Simulation summary

At the MACE-MPA-0 (machine-learned potential) level, NbW3 (space group Cmmm) (+3% biaxial strain in the (001) plane, other dimensions held) shows a ΔE vs. the undeformed cell of 60.17 meV/atom and an average in-plane stress (tensile positive) of 17.59 GPa.
At the DFT-LDA level, ordered HgS0.5Se0.5 (space group Cm, monoclinic) ((001) in-plane biaxial strain of +2.4%, no out-of-plane cell relaxation) shows a ΔE vs. the undeformed cell of 11.61 meV/atom and an average in-plane stress (tensile positive) of 2.787 GPa.
At the PET-OMAD-S (machine-learned potential) level, a sheet of ZrSeTe (+1% biaxial strain in its plane) shows a ΔE vs. the undeformed cell of 1.415 meV/atom and a mean normal membrane stress (tension positive) of 0.538 N/m.
At the SevenNet-l3i5+D3(BJ) (machine-learned potential) level, MgCd3Zn2Te6 (space group P3m1, trigonal) ((0001)-plane biaxial strain: -1%) shows a ΔE vs. the undeformed cell of 1.465 meV/atom and an average in-plane stress (tensile positive) of -0.736 GPa.